NiZn0.767Al0.233 [Pm-3m, No. 221], chemically disordered alloy by DFT-r2SCAN → formation energy from the elements -0.34 eV per atom
B4ErNi(211) surface [Pbam, No. 55], outermost layer B4ErNi, subsurface B4ErNi by DFT-r2SCAN → surface energy σ 1.98 J/m²
zinc blende Ge0.5Si0.5, H substitutional on Ge (H_Ge), in the growth that favours it most by r²SCAN with HSE06 band edges → defect formation energy with E_F halfway between the VBM and CBM 3.79 eV
BaYAgSe2S [Cmcm], (011) surface, ending in Ag over Se by r²SCAN+rVV10 → occupied surface-state energy relative to the VBM 0.29 eV, isotropic part of the surface stress tensor (positive for tension) 0.7 N/m
SiC (silicon carbide), F_i diffusion, 3C, charge state -1 by CCSD(T) embedded in RPA+ (remark: At the lowest form or the saddle a carrier is only weakly bound, and spreads over much of the supercell; At the highest saddle the closed shell isn't the lowest electronic state; r2SCAN's value in the smaller cell, where this and the later corrections are taken, differs from the larger cell's by 0.34 eV; HSE06's gap at that k-point is only 0.24 eV in one structure, and the RPA is unsure at small gaps; HSE06's own value at that k-point differs by 0.45 eV from that with the cell's usual sampling, so the defect's levels disperse or its state differs; The program warned of excitonic_instability and gap_may_close; this method missed its lab check) → three-dimensional diffusion barrier 2.79 eV
gamma-Si3N4 [Fd-3m], P on N's site by r²SCAN with HSE06 band edges (remark: further charges may be stable) → emission bandwidth at room temperature for electron capture by a center of charge +1 0.62 eV
LiScO2 [I41/amd], Mg on Li's site, in the growth that favours it most by r²SCAN with HSE06 band edges (remark: further charges may be stable) → defect formation energy with E_F halfway between the VBM and CBM -1.45 eV
CaIn2O4 (calcium indate) [Fd-3m, No. 227], Ca interstitial (Ca_i) by DFT-HSE06 (remark: further charges may be stable) → E(+/2+) - E_VBM 3.36 eV, E_CBM - E(+/2+) 0.20 eV, E(0/+) - E_VBM 3.51 eV, E_CBM - E(0/+) 0.05 eV